B2GP-PLYP-D3(BJ)//ωB97X-D3(BJ) predicts that gaseous V(NH2)3 (name: triamidovanadium) (remark: not checked against measurements) has an ionization energy (adiabatic) of 6.70 eV, an adiabatic electron affinity of 0.47 eV and a first VDE of the corresponding monoanion of 0.95 eV.